formula  symmetry  system  theory  remark  result
NbTaGa₂Ba₂O₁₀  P1̄  -1.2% biaxial strain in the (001) plane  GGA-PBEsol  -  mean atomic volume 14.1 Å³/atom
tetragonal zircon bismuth orthovanadate  -  +1.6% uniaxial strain along [100]  PBE0  -  calculated energy gap 4.67 eV
NbIr  P4/mmm  -  r²SCAN  -  ΔH_f -0.59 eV per atom
HfSnK₂Se₄  P2/m  +2.25% shear strain between [100] and [010]  SOGGA  without LO-TO splitting  ω_max(Γ) 183 cm⁻¹
WSTe  R3m  at 2 GPa  r2SCAN+rVV10  -  calculated energy gap 0.64 eV
Pb₃Ge₁₁  R3m  -  PET-OMAD-S (machine-learned potential)  without LO-TO splitting  ω_max(Γ) 262 cm⁻¹
V₂Nb₄C₃  P31m  -  LDA  -  density of states N(E) averaged over approximately E_F ± 0.2 eV 0.565 states/eV per atom
AsSBr  P21/m  -  PBEsol+D3(BJ)  -  K_0 29 GPa
BAl₃P₃Sb  P3m1  -  GGA-PBEsol  -  θ_D from elastic constants 374.4 K
Mo4Ir3Pt  Fmm2  -  HSE  doubtful: it includes the strain energy of another functional's geometry  ΔH_f -0.36 eV per atom
Na2ScBO4  I-4  -  SevenNet-0 (machine-learned potential)  -  min. optical phonon freq. at Γ (imag. as negative) 138.1 cm⁻¹
Ca₂NaAsO  P4/mmm  -  MACE-MPA-0+D3(BJ) (machine-learned potential)  -  mean atomic volume 19.2 Å³/atom